According to DFT (PBE), HfZrC2 in P4/mmm (+0.5% uniaxial strain along [001]) has a mean transverse strain of -0.089 %.

At the DFT (PBE) level, ordered MnHg<sub>0.5</sub>Cd<sub>0.5</sub> in Fm-3m (-1.2% uniaxial strain along [111]) shows a density of states within about 0.2 eV of the Fermi level of 0.573 states/eV per atom, a mean Fermi velocity of 4.070 10⁵ m/s, a largest spin moment on one atom of 3.751 μB, an energy relative to the unstrained cell of 1.378 meV/atom and a uniaxial stress, positive in tension of -1.982 GPa.

At the DFT (PBE) level, LiNa5S6 in Amm2 shows a calculated band gap of 0.68 eV.

At the PET-OMAD-S (machine-learned potential) level, Mg<sub>2</sub>O<sub>3</sub>Zn in P-6m2 (+0.5% biaxial strain in the (0001) plane) shows a volume of 11.2 Å³/atom.

According to DFT (PBE), BSi<sub>2</sub>Ti<sub>6</sub> in P-62m (+1% biaxial strain in the (0001) plane) has a density of states within about 0.2 eV of the Fermi level of 0.649 states/eV per atom, an energy relative to the unstrained cell of 2.505 meV/atom and a mean in-plane stress, positive in tension of 2.805 GPa.

According to PBEsol+U, CoEu<sub>3</sub>O<sub>4</sub> in Pm-3m has a calculated band gap of 0.00 eV.

According to DFT (PBEsol), GeRb<sub>2</sub>Se<sub>3</sub> in C2/m (-1.6% uniaxial strain along [001]) has an electron effective mass of 0.98 m_e.

According to vdW-DF-cx, BrPW in P-6m2 (remark: doubtful: it includes the strain energy of another functional's geometry) has a formation energy of 0.07 eV/atom.

According to DFT (PBEsol), an isolated sheet of S<sub>2</sub>Sn (remark: without LO-TO splitting) has a highest zone-center phonon of 357 cm-1.

At the PW91 level, an isolated sheet of MoS<sub>2</sub>Se<sub>6</sub>W<sub>3</sub> (-3% biaxial strain in its plane) (remark: doubtful) shows an electron affinity of 3.54 eV.

At the GFN1-xTB (tight binding) level, WMo2ReS8 in P-6m2 (+3% uniaxial strain along [11-20]) shows a volume of 17.7 Å³/atom.

According to WC, ordered W<sub>0.5</sub>Mo<sub>0.5</sub>Si<sub>2</sub> in Cmmm (remark: doubtful: it includes the strain energy of another functional's geometry) has a formation energy of -0.48 eV/atom.

At the WC level, AsCaCdI in Pmm2 (on the lattice of CaMgAsI) (remark: without LO-TO splitting) shows a highest zone-center phonon of 258 cm-1.

At the PBE+D3(BJ) level, GaInSSe in P3m1 (+4.5% biaxial strain in the (0001) plane) shows a volume of 26.9 Å³/atom.

According to DFT (PBE), ordered Mg<sub>0.5</sub>Zn<sub>0.5</sub>O in Cm (-2% uniaxial strain along [100]) has an energy relative to the unstrained cell of 1.825 meV/atom and a uniaxial stress, positive in tension of -2.299 GPa.

According to DFT (r2SCAN), tetragonal PbTiO3 in P4mm (+2% biaxial strain in the (001) plane, other dimensions held) has a lowest optical phonon at the zone centre (negative if imaginary) of 93.55 cm⁻¹, a mean electronic relative permittivity of 5.775, a long-wavelength refractive index (mean over directions) of 2.403 and a birefringence (extraordinary less ordinary index) of -0.067. When unstrained PbTiO3 (P4mm) is measured, the electronic permittivity is 6.25. When unstrained PbTiO3 (tetragonal, P4mm) is measured, the refractive index is 2.75 (at 589 nm).

At the DFT (LDA) level, MgTi11Si8 in P4/m shows a density of states within about 0.4 eV of the Fermi level of 0.747 states/eV per atom.

According to DFT (PBE), AuI<sub>6</sub>InK<sub>2</sub> in P4/mmm has a density of 4.528 g/cm³, a mean distance to the nearest neighbour of 3.147 Å, a lattice constant a of 5.922 Å, a lattice constant c of 12.04 Å and a mean distance from the K site to its 12 nearest neighbours of 4.228 Å.

At the PET-OMat-S+D3(BJ) (machine-learned potential) level, AgAl<sub>5</sub>S<sub>8</sub> in F-43m (at 9 GPa) shows a volume of 16.7 Å³/atom.

According to DFT (PBE), GaAl2N3 in Pm (-0.5% uniaxial strain along [010]) has a longest distance from N to its first shell of neighbours of 1.971 Å and a mean transverse strain of 0.118 %.

According to PET-MAD-S 1.6 (machine-learned potential), Cs<sub>2</sub>F<sub>6</sub>TlW in Fm-3m (remark: without LO-TO splitting) has a highest zone-center phonon of 498 cm-1.

At the PET-MAD-S 1.6 (machine-learned potential) level, Bi<sub>2</sub>PbSi in P3m1 shows an elastic constant C11 of 34.08 GPa, an elastic constant C12 of 42.78 GPa, an elastic constant C13 of 22.19 GPa, an elastic constant C33 of 33.12 GPa and an elastic constant C44 of 6.97 GPa.

According to HSEsol, an isolated sheet of ordered PbS<sub>0.5</sub>Se<sub>0.5</sub> (+4% uniaxial strain along a shortest lattice vector) has a calculated band gap of 1.34 eV.

According to DFT (r2SCAN), B2 RuAl in Pm-3m (+2.4% uniaxial strain along [110], other dimensions held) has a density of states within about 0.2 eV of the Fermi level of 0.768 states/eV per atom, a mean Fermi velocity of 5.681 10⁵ m/s, an energy relative to the unstrained cell of 8.780 meV/atom and a uniaxial stress, positive in tension of 8.619 GPa.